Relaxed structures from a DFT study of Ir on Ag's site at the 1/2⟨110⟩ edge dislocation in Ag (Fm-3m)

They can include metastable forms and reference structures, such as a clean host or a free molecule. Learned potentials proposed many of the starting structures, and made any amorphous part.

The defect in the perfect supercell (Ag287Ir), relaxed in PBEsol with the first 48 atoms held:
288
Lattice="22.9323 0 0 11.4661 21.0646 0 0 0 9.93" pbc="T T T"
Ag 5.733 7.022 0
Ag 8.6 7.022 0
Ag 11.466 7.022 0
Ag 14.333 7.022 0
Ag 10.033 2.341 0.828
Ag 18.633 9.362 0.828
Ag 21.499 9.362 0.828
Ag 24.366 9.362 0.828
Ag 21.499 16.384 0.828
Ag 8.6 4.681 1.655
Ag 11.466 4.681 1.655
Ag 20.066 11.703 1.655
Ag 22.932 11.703 1.655
Ag 10.033 0 2.483
Ag 7.166 7.022 2.483
Ag 10.033 7.022 2.483
Ag 12.899 7.022 2.483
Ag 21.499 14.043 2.483
Ag 17.199 9.362 3.31
Ag 20.066 9.362 3.31
Ag 22.932 9.362 3.31
Ag 25.799 9.362 3.31
Ag 10.033 4.681 4.138
Ag 21.499 11.703 4.138
Ag 5.733 7.022 4.965
Ag 8.6 7.022 4.965
Ag 11.466 7.022 4.965
Ag 14.333 7.022 4.965
Ag 10.033 2.341 5.793
Ag 18.633 9.362 5.793
Ag 21.499 9.362 5.793
Ag 24.366 9.362 5.793
Ag 21.499 16.384 5.793
Ag 8.6 4.681 6.62
Ag 11.466 4.681 6.62
Ag 20.066 11.703 6.62
Ag 22.932 11.703 6.62
Ag 10.033 0 7.448
Ag 7.166 7.022 7.448
Ag 10.033 7.022 7.448
Ag 12.899 7.022 7.448
Ag 21.499 14.043 7.448
Ag 17.199 9.362 8.275
Ag 20.066 9.362 8.275
Ag 22.932 9.362 8.275
Ag 25.799 9.362 8.275
Ag 10.033 4.681 9.103
Ag 21.499 11.703 9.103
Ag 5.728 -0.001 0
Ag 8.598 -0.001 0
Ag 11.468 -0.001 0
Ag 17.201 7.019 0.001
Ag 20.067 7.019 0.002
Ag 22.932 7.019 0.002
Ag 25.798 7.02 0
Ag 17.2 14.044 0.001
Ag 20.066 14.044 0
Ag 22.933 14.044 0
Ag 25.799 14.043 0.001
Ag 25.805 21.062 0.001
Ag 28.675 21.06 0.001
Ag 1.426 2.327 0.828
Ag 4.298 2.338 0.828
Ag 7.165 2.34 0.828
Ag 12.901 2.339 0.827
Ag 15.768 2.338 0.828
Ag 18.641 2.326 0.828
Ag 21.499 2.33 0.832
Ag 7.166 9.364 0.826
Ag 10.033 9.365 0.826
Ag 12.899 9.364 0.827
Ag 15.767 9.361 0.827
Ag 27.231 9.361 0.828
Ag 10.033 16.412 0.805
Ag 12.907 16.379 0.829
Ag 15.765 16.386 0.827
Ag 18.631 16.385 0.828
Ag 24.368 16.384 0.829
Ag 27.234 16.384 0.827
Ag 30.093 16.378 0.831
Ag 11.45 18.724 1.631
Ag 31.55 18.724 1.632
Ag 2.865 4.678 1.655
Ag 5.732 4.68 1.655
Ag 14.333 4.68 1.655
Ag 17.202 4.676 1.655
Ag 20.067 4.676 1.658
Ag 22.932 4.676 1.659
Ag 8.6 11.707 1.652
Ag 11.466 11.706 1.652
Ag 14.334 11.702 1.653
Ag 17.2 11.704 1.655
Ag 25.799 11.703 1.655
Ag 28.665 11.702 1.654
Ag 14.321 18.723 1.655
Ag 17.193 18.725 1.655
Ag 20.064 18.724 1.655
Ag 22.934 18.724 1.655
Ag 25.805 18.724 1.655
Ag 28.677 18.721 1.655
Ag 4.294 -0.001 2.481
Ag 7.164 0 2.482
Ag 12.902 -0.001 2.482
Ag 21.499 0.004 2.499
Ag 4.299 7.02 2.483
Ag 15.767 7.02 2.483
Ag 18.633 7.019 2.484
Ag 21.499 7.019 2.485
Ag 24.366 7.02 2.484
Ag 12.9 14.043 2.48
Ag 15.766 14.045 2.483
Ag 18.633 14.044 2.483
Ag 24.366 14.044 2.483
Ag 27.233 14.044 2.483
Ag 30.099 14.042 2.481
Ag 10.033 14.056 2.47
Ag 12.891 21.06 2.484
Ag 27.238 21.061 2.483
Ag 30.107 21.06 2.485
Ag 2.865 2.339 3.31
Ag 5.732 2.34 3.311
Ag 8.599 2.34 3.31
Ag 11.467 2.34 3.31
Ag 14.335 2.339 3.31
Ag 17.201 2.338 3.31
Ag 20.066 2.338 3.317
Ag 22.932 2.338 3.317
Ag 5.733 9.362 3.31
Ag 8.599 9.364 3.309
Ag 11.466 9.364 3.309
Ag 14.333 9.363 3.31
Ag 11.466 16.387 3.298
Ag 14.33 16.387 3.311
Ag 17.197 16.385 3.311
Ag 20.065 16.384 3.311
Ag 22.934 16.384 3.311
Ag 25.802 16.384 3.313
Ag 28.669 16.384 3.312
Ag 31.533 16.387 3.3
Ag 4.299 4.681 4.138
Ag 7.166 4.681 4.138
Ag 12.9 4.681 4.137
Ag 15.767 4.68 4.138
Ag 18.633 4.679 4.14
Ag 21.499 4.677 4.143
Ag 24.365 4.68 4.14
Ag 7.167 11.704 4.136
Ag 10.033 11.707 4.133
Ag 12.899 11.705 4.136
Ag 15.765 11.704 4.137
Ag 18.632 11.703 4.138
Ag 24.366 11.702 4.138
Ag 27.233 11.703 4.137
Ag 12.883 18.724 4.138
Ag 15.759 18.725 4.137
Ag 18.63 18.725 4.138
Ag 21.499 18.724 4.138
Ag 24.368 18.724 4.138
Ag 27.239 18.724 4.139
Ag 30.115 18.724 4.138
Ag 32.965 18.724 4.138
Ag 2.863 0 4.964
Ag 5.73 0 4.963
Ag 8.598 0 4.965
Ag 11.467 0 4.965
Ag 14.335 -0.001 4.965
Ag 17.199 7.021 4.966
Ag 20.066 7.02 4.967
Ag 22.933 7.02 4.967
Ag 25.799 7.022 4.965
Ag 8.6 14.045 4.959
Ag 11.466 14.046 4.959
Ag 14.331 14.046 4.966
Ag 17.197 14.045 4.966
Ag 20.065 14.044 4.966
Ag 22.933 14.044 4.966
Ag 25.8 14.044 4.965
Ag 28.667 14.045 4.966
Ag 11.465 21.061 4.977
Ag 28.668 21.062 4.965
Ag 31.533 21.061 4.978
Ag 1.433 2.341 5.796
Ag 4.299 2.34 5.793
Ag 7.166 2.34 5.793
Ag 12.9 2.34 5.793
Ag 15.766 2.339 5.793
Ag 18.631 2.341 5.796
Ag 21.499 2.328 5.806
Ag 7.166 9.364 5.792
Ag 10.033 9.365 5.791
Ag 12.899 9.365 5.792
Ag 15.765 9.364 5.792
Ag 27.233 9.364 5.792
Ag 10.033 16.38 5.777
Ag 12.892 16.389 5.791
Ag 15.76 16.387 5.793
Ag 18.63 16.385 5.794
Ag 24.368 16.384 5.795
Ag 27.238 16.385 5.795
Ag 30.107 16.388 5.792
Ag 2.867 4.682 6.622
Ag 5.733 4.681 6.62
Ag 14.332 4.681 6.62
Ag 17.198 4.682 6.623
Ag 20.066 4.678 6.624
Ag 22.932 4.677 6.624
Ag 8.6 11.708 6.617
Ag 11.465 11.708 6.617
Ag 14.33 11.708 6.62
Ag 17.199 11.704 6.62
Ag 25.8 11.704 6.62
Ag 28.667 11.706 6.621
Ag 11.448 18.724 6.645
Ag 14.321 18.728 6.621
Ag 17.193 18.725 6.621
Ag 20.064 18.724 6.621
Ag 22.934 18.724 6.621
Ag 25.805 18.724 6.622
Ag 28.677 18.726 6.622
Ag 31.548 18.724 6.646
Ag 1.439 0.005 7.446
Ag 4.298 0 7.449
Ag 7.164 -0.001 7.447
Ag 12.901 -0.001 7.449
Ag 15.767 -0.002 7.449
Ag 18.626 0.004 7.448
Ag 4.301 7.024 7.447
Ag 15.765 7.024 7.448
Ag 18.633 7.02 7.449
Ag 21.499 7.019 7.45
Ag 24.366 7.02 7.449
Ag 15.764 14.046 7.448
Ag 18.631 14.045 7.449
Ag 24.367 14.044 7.448
Ag 27.234 14.046 7.448
Ag 10.033 14.053 7.444
Ag 12.891 14.058 7.448
Ag 30.106 14.057 7.448
Ag 32.966 21.036 7.472
Ag 2.866 2.341 8.279
Ag 5.733 2.341 8.275
Ag 8.599 2.34 8.275
Ag 11.466 2.34 8.276
Ag 14.332 2.34 8.275
Ag 17.199 2.34 8.278
Ag 20.067 2.33 8.279
Ag 22.931 2.329 8.28
Ag 5.734 9.365 8.275
Ag 8.6 9.365 8.273
Ag 11.465 9.365 8.274
Ag 14.331 9.365 8.275
Ag 11.447 16.41 8.278
Ag 14.323 16.388 8.275
Ag 17.194 16.386 8.275
Ag 20.064 16.385 8.276
Ag 22.934 16.384 8.276
Ag 25.804 16.385 8.276
Ag 28.674 16.388 8.277
Ag 31.547 16.412 8.279
Ag 4.3 4.682 9.103
Ag 7.167 4.682 9.103
Ag 12.899 4.681 9.103
Ag 15.766 4.68 9.104
Ag 18.635 4.676 9.106
Ag 21.5 4.676 9.106
Ag 24.364 4.676 9.105
Ag 7.168 11.708 9.101
Ag 10.032 11.708 9.1
Ag 12.897 11.708 9.1
Ag 15.766 11.704 9.101
Ag 18.633 11.702 9.103
Ag 24.365 11.702 9.102
Ag 27.232 11.703 9.102
Ag 12.866 18.724 9.102
Ag 15.748 18.725 9.102
Ag 18.627 18.725 9.103
Ag 21.499 18.724 9.103
Ag 24.372 18.724 9.103
Ag 27.25 18.724 9.104
Ag 30.132 18.725 9.104
Ir 32.965 18.724 9.104
Ag 14.333 14.044 9.928
Ag 28.666 14.043 9.927
Ag 8.601 14.054 9.926
Ag 11.465 14.053 9.927
Ag 11.451 21.036 9.927
Ag 31.551 21.038 9.928
Ag 14.324 21.061 9.929
